Calculations on Mg3Ir2P2 in No. 63 with DFT-r2SCAN yield an atomic volume of 16.3 Å3/atom.